Computed values

Formula & Case & Functional & Remark & Result \\
\hline
PH3(ads) → PH2(ads) + H(ads) on the Rh(211) surface & - & r²SCAN+rVV10//rev-vdW-DF2 & not checked against measurements; the slab's lower magnetic state isn't used & surface reaction energy ΔE, each adsorbate in its own cell -1.08 eV \\
TiHCl3* → TiCl3* + H* on the Al-terminated Al3Ti(110) surface & - & RPBE//rev-vdW-DF2 & this method puts whole depositions too far uphill & surface reaction energy ΔE, each adsorbate in its own cell 0.39 eV \\
bare Cu(111) & reaction RuO4 → RuO3* + O* at a full inhibitor layer of aniline (bound by aniline → C6H6N* + ½ H2; 5.4 per nm²), less one molecule per cell,, 1.48 nm² cell & r²SCAN+rVV10 & not checked against measurements & final-state energy with products adsorbed, relative to reactants at infinite separation -2.32 eV \\
amorphous SiO2 with 4.1 OH per nm² & reaction [C2H3O2]* + Ru(EtCp)(NC4H4) → EtCp* + [C2H3O2]Ru(NC4H4) (Ru(EtCp)(NC4H4) = (ethylcyclopentadienyl)(pyrrolyl)ruthenium) at a full inhibitor layer of acetic acid (bound by AcOH + OH* → C2H3O2* + H2O; 3.4 per nm²), 1.45 nm² cell & optB88-vdW//r²SCAN+rVV10 & not checked against measurements; one patch of a glass that a learned potential made; the slab has a lower form & reaction energy from the separated reactants to the separated products 2.39 eV \\
the reaction O2* → 2 O* on Si-terminated Mo5Si3(110) & - & optB88-vdW//rev-vdW-DF2 & not checked against measurements & surface reaction energy ΔE, each adsorbate in its own cell -4.46 eV \\
the reaction Ta(NH)F3* → TaNF3* + H* on N-terminated ε-TaN(10-11) & - & rev-vdW-DF2 & this method puts whole depositions too far uphill & surface reaction energy ΔE, each adsorbate in its own cell -0.79 eV \\
O elimination from cyclo[CH(O)CHCHCHCHCH]* to give C6H6* and O* on the (111) facet of Mo & - & r²SCAN+rVV10//rev-vdW-DF2 & not checked against measurements & surface reaction energy ΔE, each adsorbate in its own cell -1.15 eV \\
H-covered GaN(0001) & reaction Al(CH3)3(g) + H* → Al(CH3)2* + CH4(g) (exchange with a surface group; the molecule's C atom bonds to the surface group's H atom, and the rest of the molecule stays on the surface) at a surface Ga atom, H on three top atoms in four, 1.05 nm² cell & rev-vdW-DF2//r²SCAN+rVV10 & not checked against measurements; other bonds change too & reaction energy from separated reactants to separated products -1.50 eV; reaction energy to the adsorbed product state, referenced to the separated reactants, before desorption -1.60 eV; desorption energy of the gaseous product 0.10 eV \\
otherwise unpassivated Al0.5Ga0.5N(10-10) surface & reaction H* + H* → H2(g) (recombinative desorption) at two bonded surface atoms (Ga-H and N-H), surface cell area 1.27 nm² & r²SCAN+rVV10 & not checked against measurements; one random arrangement of the alloy & E_rxn to fully separated products 1.91 eV; reaction energy to the adsorbed products, before desorption 1.74 eV; desorption energy of the gaseous product 0.18 eV \\
fragmentation of a C6 chain adsorbed on Ir(211) into 2 surface-bound CCC species & chain-C6: a chain of bare carbon atoms & rev-vdW-DF2 & not checked against measurements & surface reaction energy ΔE, each adsorbate in its own cell -0.25 eV \\
fluorinated β-Ga2O3 (010) surface with an F coverage of 11.6 nm⁻² & ligand transfer F* + Si(CH3)4 → CH3* + SiF(CH3)3, which hands CH3 to a top Ga atom (originally bonded to 3 F and 2 O), surface unit cell of 1.37 nm² & rev-vdW-DF2//r²SCAN+rVV10 & not checked against measurements; the product has a lower form; the surface is metastable, as it has a lower form & reaction energy from the separated reactants to the separated products -0.08 eV; product desorption energy 1.28 eV \\
elementary step *WOF4 + *AlH2 → *WOF3 + *AlH2F on the W(110) surface & - & RPBE//rev-vdW-DF2 & this method puts whole depositions too far uphill & surface reaction energy ΔE, each adsorbate in its own cell -1.93 eV \\
H-terminated Si(111) with one H per top-layer Si atom & etch step (*Si)SiCl3 + Cl(g) → *Si• + SiCl4(g) (Cl• breaking the last Si-Si back bond; once the site has reacted with 2 HCl), surface unit cell of 1.15 nm² & HSE06-D3(BJ)//r²SCAN+rVV10 & not checked against measurements; without the halogen atom's spin-orbit coupling & reaction energy from the separated reactants to the separated products -2.47 eV \\
Cu2O(100) with 5.6 bridging OH/nm² (model of native copper oxide) & reaction OH* + Hacac → acac* + H2O (Hacac = acetylacetone (enol)), 1.43 nm² surface unit cell & optB88-vdW//r²SCAN+rVV10 & not checked against measurements & final-state energy with products adsorbed, relative to reactants at infinite separation -0.38 eV; reaction energy from the separated reactants to the separated products -0.25 eV; desorption energy of the gaseous by-product 0.13 eV \\
loss of one I atom from adsorbed Al(CH2CHCH2)I2 to the Al/Rh-terminated RhAl(110) surface, leaving Al(CH2CHCH2)I* and I* & - & RPBE//rev-vdW-DF2 & this method puts whole depositions too far uphill & surface reaction energy ΔE, each adsorbate in its own cell -0.03 eV \\
a-Si3N4 slab terminated by NH2 (4.3 nm⁻²) and NH (4.3 nm⁻²) & reaction [C5H7O2]* + TiCl4 → Cl* + [C5H7O2]TiCl3 at a full inhibitor layer of acetylacetone (enol) (bound by Hacac + NH2* → C5H7O2* + NH3; 3.4 per nm²), 1.16 nm² surface unit cell & HSE06-D3(BJ)//r²SCAN+rVV10 & not checked against measurements; its edge-sharing tetrahedra may be unusually reactive; one patch of a glass that a learned potential made; the slab has a lower form & final-state energy with products adsorbed, relative to reactants at infinite separation -1.34 eV; reaction energy from the separated reactants to the separated products -0.30 eV \\
bare TiN(100) & reaction Ru(chd)(CO)3 → Ru(chd)(CO)2* + CO* (Ru(chd)(CO)3 = tricarbonyl(1,3-cyclohexadiene)ruthenium) at a full inhibitor layer of acetic acid (bound by AcOH → C2H3O2* + ½ H2; 5.6 per nm²), less one molecule per cell,, 1.78 nm² cell & optB88-vdW//r²SCAN+rVV10 & not checked against measurements; its electronic state is in doubt & final-state energy with products adsorbed, relative to reactants at infinite separation -0.43 eV \\
elementary step CH3NH2* + * → CH3NH* + H* on C54-TiSi2(111) with Si termination & - & rev-vdW-DF2 & not checked against measurements & surface reaction energy ΔE, each adsorbate in its own cell -0.36 eV \\
loss of one O atom from adsorbed OSiO to the Ni/Si-terminated NiSi(111) surface, leaving SiO* and O* & - & rev-vdW-DF2 & not checked against measurements & surface reaction energy ΔE, each adsorbate in its own cell -0.22 eV \\
SiClF2* → SiClF* + F* on the Si-terminated TaSi2(10-12) surface & - & r²SCAN+rVV10//rev-vdW-DF2 & not checked against measurements & surface reaction energy ΔE, each adsorbate in its own cell 0.42 eV \\
hydroxylated alpha-Al2O3 (0001) surface with 15.3 bridging OH groups per square nanometre & reaction OH* + aniline → NHPh* + H2O (surface group's replacement), surface cell area 1.37 nm² & RPBE//r²SCAN+rVV10 & not checked against measurements; the product isn't quite the equation's & reaction energy from separated reactants to separated products 2.41 eV; reaction energy to the adsorbed product state, referenced to the separated reactants, before desorption 1.93 eV; desorption energy of the gaseous product 0.48 eV \\
loss of one H atom from adsorbed CNH to the Al/Sc-terminated Al3Sc(111) surface, leaving CN* and H* & - & rev-vdW-DF2 & not checked against measurements; the surface itself rearranges & surface reaction energy ΔE, each adsorbate in its own cell -0.52 eV \\
H atom transfer from adsorbed COH to the Si-terminated (112) surface of tetragonal MoSi2, leaving CO* & - & optB88-vdW//rev-vdW-DF2 & not checked against measurements & surface reaction energy ΔE, each adsorbate in its own cell -0.47 eV \\
SiF2I2* dissociation to SiFI2* + F* on Si-terminated PtSi(011) (cell axes ordered b < a < c) & - & optB88-vdW//rev-vdW-DF2 & not checked against measurements & surface reaction energy ΔE, each adsorbate in its own cell -1.27 eV \\